DFT results

[r²SCAN] TiRhSn (P6_3/mmc): phonon-limited resistivity at 300 K = 24.0 μΩ cm